Computed values

Within TASK, C on Si's site near the interface of pseudomorphic Si0.75Ge0.25 on Si(001) (2.1 Å into the Si0.75Ge0.25 from interface 1, at a site bonded to 4 Si) (remark: one site in one model; shallow levels aren't counted) is found to have a stable charge state q for EF anywhere in the Si0.75Ge0.25 band gap of 0.00 e.
Within r2SCAN meta-GGA, interstitial O near the interface of SiO2 on Si0.75Ge0.25(001) strained to Si (1.0 Å into the Si0.75Ge0.25 from interface 2, bonded to 2 Si at charge 0) (remark: one site in one model; shallow levels aren't counted) is found to have a stable charge state q for EF anywhere in the Si0.75Ge0.25 band gap of 0.00 e.